Simulation summary

L12 Pt3Ti in Pm-3m by BEEF-vdW -> formation energy -0.8 eV/atom
W3VSi4 in Pmmm by DFT-LDA -> formation energy 0.0 eV/atom
CaLaTeSe in R3m by r2SCAN meta-GGA -> formation energy -2.0 eV/atom
CaIn2Se4 in Fd-3m by r2SCAN meta-GGA -> formation energy -1.1 eV/atom
TiVW in P3m1 by MACE-MPA-0 (machine-learned potential) -> formation energy 0.0 eV/atom
Sn7Si in P-43m by DFT-LDA (remark: doubtful: it includes the strain energy of another functional's geometry) -> formation energy 0.1 eV/atom
AuAg4Sn in C2/m by DFT (PBEsol) -> formation energy -0.1 eV/atom
Hf2CdC in R-3m by PET-OMat-S (machine-learned potential) -> formation energy -0.6 eV/atom
Rb2Sc2F4BrCl3 in I4mm by HSE06 hybrid DFT -> formation energy -3.1 eV/atom
MgSnCl6 in R-3 by SevenNet-l3i5 (machine-learned potential) -> formation energy -1.2 eV/atom
TaMoZn4 in F-43m by SevenNet-0 (machine-learned potential) -> formation energy -0.1 eV/atom
TiIrRhAl in I-4m2 by DFT (PBEsol) -> formation energy -1.0 eV/atom